compound	space group	case	method	result
ZnLa2N2	I4/mmm	-	SOGGA	average DOS within approximately ±0.2 eV of the Fermi level 0.373 states/eV per atom
tetragonal WMoSn	I4/mmm	pressurized to 1.5 GPa	LDA (VWN)	average DOS within approximately ±0.2 eV of the Fermi level 0.353 states/eV per atom
CuAl	P42/mmc	on the lattice of AgAl	GGA-PBEsol	average DOS within approximately ±0.2 eV of the Fermi level 0.319 states/eV per atom
orthorhombic HfTi2WN4	Pmm2	-	HSEsol	average DOS within approximately ±0.2 eV of the Fermi level 0.279 states/eV per atom
cubic Sc6Sn2O	Fm-3m	-	HSE12	average DOS within approximately ±0.2 eV of the Fermi level 0.866 states/eV per atom
tetragonal MoWO5	I4mm	-	r²SCAN+SOC	average DOS within approximately ±0.2 eV of the Fermi level 0.378 states/eV per atom
rhombohedral Zr2AlN	R3m	-	LDA	average DOS within approximately ±0.2 eV of the Fermi level 0.432 states/eV per atom; avg. Fermi velocity v_F 4.117 10⁵ m/s
tetragonal Y2CuZnAs2O2	P-4m2	(110)-plane biaxial strain: +0.8%	HSE06	average DOS within approximately ±0.2 eV of the Fermi level 0.149 states/eV per atom; energy relative to the unstrained structure 1.083 meV/atom; half-trace of the in-plane stress tensor (compression negative) 1.206 GPa